Relaxed structures from a DFT study of (benzene)(1,3-cyclohexadiene)ruthenium adsorbed on Mo(110), with half a layer of O in threefold hollows (2×1)

They can include metastable forms and reference structures, such as a clean host or a free molecule. Learned potentials proposed many of the starting structures, and made any amorphous part.

A slab (C12H14Mo64O8Ru), relaxed in r2SCAN+rVV10 with the first 32 atoms held:
99
Lattice="10.8912 0 0 -3.6304 10.2683 0 0 0 29" pbc="T T F"
Mo 0.908 1.284 5
Mo 3.63 1.284 5
Mo 6.353 1.284 5
Mo 9.076 1.284 5
Mo 0 3.851 5
Mo 2.723 3.851 5
Mo 5.446 3.851 5
Mo 8.168 3.851 5
Mo -0.908 6.418 5
Mo 1.815 6.418 5
Mo 4.538 6.418 5
Mo 7.261 6.418 5
Mo -1.815 8.985 5
Mo 0.908 8.985 5
Mo 3.63 8.985 5
Mo 6.353 8.985 5
Mo 0 0 7.223
Mo 2.723 0 7.223
Mo 5.446 0 7.223
Mo 8.168 0 7.223
Mo -0.908 2.567 7.223
Mo 1.815 2.567 7.223
Mo 4.538 2.567 7.223
Mo 7.261 2.567 7.223
Mo -1.815 5.134 7.223
Mo 0.908 5.134 7.223
Mo 3.63 5.134 7.223
Mo 6.353 5.134 7.223
Mo -2.723 7.701 7.223
Mo 0 7.701 7.223
Mo 2.723 7.701 7.223
Mo 5.446 7.701 7.223
Mo 3.607 1.297 9.418
Mo 9.056 1.303 9.432
Mo 5.428 3.845 9.445
Mo 2.708 3.873 9.443
Mo 8.153 3.862 9.437
Mo 1.797 6.432 9.421
Mo 0.893 9.004 9.424
Mo 6.351 8.998 9.437
Mo 0.903 1.298 9.488
Mo 6.345 1.288 9.48
Mo -0.009 3.863 9.488
Mo -0.918 6.432 9.499
Mo 4.525 6.412 9.476
Mo 7.252 6.436 9.465
Mo -1.813 9.005 9.475
Mo 3.621 8.996 9.473
Mo 5.335 0.086 11.634
Mo 10.783 0.07 11.625
Mo 4.424 2.621 11.596
Mo 9.865 2.664 11.63
Mo 3.518 5.262 11.646
Mo 5.405 7.717 11.635
Mo 2.621 7.778 11.62
Mo 1.83 2.532 11.701
Mo 7.279 2.525 11.7
Mo 6.352 5.044 11.658
Mo 0.926 5.106 11.683
Mo 8.953 5.217 11.73
Mo 0.011 7.676 11.676
Mo -0.896 10.237 11.673
Mo 4.554 10.24 11.696
Mo 8.06 7.759 11.761
O 1.297 0.904 12.813
O 6.739 0.898 12.819
O 5.811 3.407 12.811
O 0.398 3.481 12.809
O -0.433 6.042 12.836
O 4.016 8.617 12.828
O -1.331 8.663 12.85
O 5.148 6.082 12.904
Ru 7.101 6.524 13.649
H 4.43 4.3 14.402
H 3.349 6.522 14.617
H -1.188 7.032 14.712
C 3.415 4.375 14.773
H 8.956 4.67 14.822
C 2.805 5.625 14.899
H 3.209 2.253 15.058
C 8.26 5.443 15.139
C -2.177 6.789 15.069
H -2.88 8.847 15.076
C 2.735 3.223 15.165
C 7.757 7.816 15.295
C 1.526 5.718 15.443
H 1.056 6.689 15.551
C 6.444 7.39 15.577
H 5.651 8.131 15.55
C 1.458 3.322 15.702
H 6.642 4.164 15.671
C 0.861 4.57 15.852
H 0.926 2.426 15.999
C 7.18 5.015 16.101
H -0.128 4.65 16.286
H 5.172 5.832 16.311
C 6.204 6.164 16.433
H 7.651 4.635 17.018
H 6.305 6.457 17.486
